At the r2SCAN+rVV10 level, a (110)-oriented Ni3CuAl2 surface in P4/mmm, #123 (8.2-Å-thick slab) shows an average DOS within approximately ±0.2 eV of the Fermi level of 0.491 states/eV per atom.

According to optPBE-vdW, an As substitutional on Sb in Ni9Zn2Sb in P4/mmm, #123 (substitution level 1/4) has an average DOS within approximately ±0.4 eV of the Fermi level of 1.047 states/eV per atom, a degree of spin polarisation around E_F of -26.48 %, a total spin magnetic moment of the cell of 9.134 Bohr magnetons and a maximum local spin moment of 0.404 Bohr magnetons.

At the PBEsol level, a (10-10)-oriented TaFeB surface in P-62m, #189 (20.5-Å-thick slab) (remark: doubtful: the cells may be in different spin or electronic states, so their differences needn't come from the stated change) shows an average DOS within approximately ±0.2 eV of the Fermi level of 0.611 states/eV per atom.

According to r2SCAN, S substituting for O in Sc3GaO in Pm-3m (1 in 7) has an average DOS within approximately ±0.4 eV of the Fermi level of 0.645 states/eV per atom.

At the PBEsol level, RbHS in R3m shows an average volume per atom of 25.5 Å3/atom.

According to BEEF-vdW, a (110)-oriented Mg3Sc4Ru surface in P4/mmm, #123 (4.5-Å-thick slab) has an average DOS within approximately ±0.2 eV of the Fermi level of 0.985 states/eV per atom.

At the r2SCAN level, neutral interstitial O in CaAg2Cu9 in C2/m, #12 (36-site supercell) shows a largest host-atom relaxation distance of 0.273 Å.

At the PBEsol level, the (110) surface of Ba4CaAg in P4/mmm (11.6 Å film) shows a specific surface energy of 0.39 J/m².

At the LDA level, S substituting for N in Sc4InGaN2 in P-6m2 (1 in 8) (remark: doubtful: it includes the strain energy of another functional's geometry) shows a substitution energy E_sub of 1.06 eV.

According to HSE06, a Zr substitutional on Ti in Hf3TiAl8 in R3m, #160 (substitution level 1/4) has an average DOS within approximately ±0.4 eV of the Fermi level of 0.256 states/eV per atom.

At the r2SCAN level, Al substituting for Cd (next to 4 Te) in Cd4STe3 in Pmm2 (1 in 16) shows a substitution energy E_sub of 0.82 eV.

According to r2SCAN, Co3Pt3Ni in R3m, #160 has a theoretical band gap E_g of 0.00 eV.